Calculated properties

PET-OMAD-S (machine-learned potential) run on Au2ZnGeS4 (space group Pmn21) finished: θD from elastic constants = 199.5 K
PET-OMAD-S (machine-learned potential) run on Ir4RhCu2 (space group Immm) finished: θD from elastic constants = 388.4 K
PBEsol run on CsLi2BiBr6 (space group R-3) finished: θD from elastic constants = 127.5 K
PBEsol run on Y6Rh5Ga (space group Immm) finished: θD from elastic constants = 271.7 K
MACE-MPA-0 (machine-learned potential) run on Sc3HfO (space group Cm) finished: θD from elastic constants = 366.8 K
PBEsol run on ZrAgAl (space group P-6m2) finished: θD from elastic constants = 375.9 K
PET-OMat-S+D3(BJ) (machine-learned potential) run on In4GaP4Sb (space group Imm2) finished: θD from elastic constants = 268.4 K
MACE-MPA-0 (machine-learned potential) run on Ta2Nb3Te4 (space group Cm) finished: θD from elastic constants = 214.9 K
r²SCAN run on BeCd3SeTe3 (space group Cm) finished: θD from elastic constants = 187.2 K
PBEsol run on AlSnO3 (space group P-31m) finished: θD from elastic constants = 437.5 K
PBEsol run on LaY3Si4 (space group Cm) finished: θD from elastic constants = 407.5 K
PET-OMat-S (machine-learned potential) run on Ag2In2SSe3 (space group C2) finished: θD from elastic constants = 184.1 K
PBEsol run on CoPt2Ge4 (space group C2/m) finished: θD from elastic constants = 331.4 K
r²SCAN run on Au4Ag3In2 (space group C2/m) finished: θD from elastic constants = 132.6 K
r²SCAN run on GaAl3As2P2 (space group Pm) finished: θD from elastic constants = 448.0 K
PBEsol run on Mg2ZrRh (space group P4mm) finished: θD from elastic constants = 318.1 K